Computed values

HSE gives BaCaSnAs2 (Cmc2_1, orthorhombic) a ΔEf of -1.0 eV atom⁻¹.

r²SCAN predicts that a neutral vacant yttrium site (Va(Y)) in YScSb2 (P-3m1, trigonal) (36-atom simulation cell) has an average outward movement of the atoms coordinating the defect site of 0.031 Å and a displacement d_max of the most displaced host atom of 0.060 Å.

GGA-PBEsol predicts that Pt8ZrSn7 (Pmm2, orthorhombic) (middle dopant–dopant configuration) has an average DOS within approximately ±0.4 eV of the Fermi level of 0.376 states/eV per atom and an energy of the pair relative to the two isolated defects of -0.007 eV.

HSE predicts that substitutional copper on the gold site (Cu(Au)) in Au2In (I4/mmm, tetragonal) (substituted fraction x = 1/18) has an average DOS within approximately ±0.4 eV of the Fermi level of 0.291 states/eV per atom.

LDA+U predicts that the (0 1 0) face of CaLaCuTe3 (P2_1/m, monoclinic) (8.6 Å slab) (remark: doubtful: it includes the strain energy of another functional's geometry) has a surface energy of 0.6 J/m2.

EV93 predicts that HfTiZr2Se2O10 (Cm, monoclinic) (remark: doubtful) has a hole effective mass (harmonic mean over directions) of 0.564 m₀.

OFR2 predicts that substitutional tungsten on the germanium site (W(Ge)) in α-cristobalite GeO2 (substituted fraction x = 1/8) has a total spin magnetic moment of the cell of 1.926 Bohr magnetons and a maximum local spin moment of 1.343 Bohr magnetons.

HISS+SOC predicts that Cs2SnCl3Br (I4mm) has a computed E_gap of 2.2 eV.

r²SCAN predicts that Pd10Pb2BiSb (I4/mmm, tetragonal) has a calculated density of 11.77 g/cm3, an average nearest-neighbor distance of 2.746 Å, an a of 5.758 Å, a lattice constant c of 15.40 Å, a Sb–neighbour distance averaged over the 8 closest atoms of 2.688 Å and a Bi–neighbour distance averaged over the 8 closest atoms of 2.734 Å.

r²SCAN predicts that Zn substituting for Al in NiCu2Al (P4/mmm) (12.5% Zn) has an a of 3.536 Å, a lattice constant c of 3.712 Å, an average bond length at the dopant site (12 nearest neighbors) of 2.547 Å and a change in average atomic volume of -0.153 %.

HISS+SOC gives the (1 0 0) face of SrZnBiSb (I4/mmm, tetragonal) (11.2 Å slab) a work function φ of 3.8 eV.

r2SCAN+rVV10 gives the (1 0 0) face of RuNi4Al5 (C2/m, monoclinic) (11.8 Å slab) an average DOS within approximately ±0.2 eV of the Fermi level of 0.409 states/eV per atom.

HSE predicts that IrGaS (Pmn2_1, orthorhombic) has a computed largest Eg near the Fermi energy of 1.267 eV and a computed energy separation between the highest filled and lowest empty states of 1.267 eV.

HSE12 predicts that the (1 0 1) face of Rb2ZrCl4Br2 (I4/m, tetragonal) (6.0 Å slab) has an ionisation energy of 7.9 eV.

r²SCAN predicts that the (1 1 0) face of HfFeRhAl (F-43m, cubic) (8.6 Å slab) has a net magnetization of 0.2 μB per atom.

vdW-DF-cx predicts that the (1 0 0) face of LaPdAuGe2 (P4/nmm, tetragonal) (8.8 Å slab) (remark: doubtful: it includes the strain energy of another functional's geometry) has a surface energy of 1.4 J/m2.

HSE gives the (1 1 0) face of Hf3Ni2Si4 (C2/m, monoclinic) (10.7 Å slab) (remark: doubtful: it includes the strain energy of another functional's geometry) a surface energy of 2.0 J/m2.

GGA-PBEsol predicts that a neutral vacant aluminum site (Va(Al)) (12-fold site) in TiRhAl5 (P4/mmm, tetragonal) (28-atom host supercell, chemical potentials taken from the elemental phases) has an E_f of 1.6 eV.

HSE predicts that a neutral Si vacancy (site 2 of 7) in SnSi7C2 (Cm) (30-atom cell) has an average DOS within approximately ±0.4 eV of the Fermi level of 0.045 states/eV per atom.

PBEsol+DMFT predicts that Ba3NiGe2O8 (P-3m1, trigonal) has a highest long-lived on-site d-electron moment in the paramagnetic (PM) phase of 1.887 Bohr magnetons and an instantaneous d-shell moment (maximum over sites) of 1.918 Bohr magnetons.

PET-OMat-S (machine-learned potential) gives Sr2Ni4SiGe (P2_1/m, monoclinic) a bulk modulus B0 of 64 GPa.

r²SCAN predicts that the (100) surface of CuNb2O6 (P-1) (10.9 Å film) (remark: not the ground state) has a maximum local spin moment of 0.687 Bohr magnetons.

GGA-PBEsol predicts that substitutional hafnium on the titanium site (Hf(Ti)) (next to 12 Co, 2 Ta and 2 Ti) in Ti3TaCo8 (P-4m2, tetragonal) (substituted fraction x = 1/6) has an a of 4.669 Å, a lattice constant c of 6.605 Å, an average bond length at the dopant site (16 nearest neighbors) of 2.801 Å and a change in average atomic volume of 1.313 %.

r²SCAN gives BiSbAsP (P1, triclinic) a mean atomic volume of 27 Å³ per atom.